NiAl in #221, unsupported (110) film with a thickness of 0.61 nm, made, thickness: 3 atomic layers, top-side adsorbate: ordered O at 8.6 atoms/nm², temperature: 300 K, transport direction: [1-10]
functional: RPBE on rescaled r2SCAN geometries
remark: not checked against measurements
ballistic conductance per unit width at E − EF = -0.2 eV: 2.51 G₀/nm
ballistic conductance per unit width at E − EF = -0.1 eV: 2.73 G₀/nm
ballistic conductance per unit width at E − EF = +0.1 eV: 3.15 G₀/nm
ballistic conductance per unit width at E − EF = +0.2 eV: 2.69 G₀/nm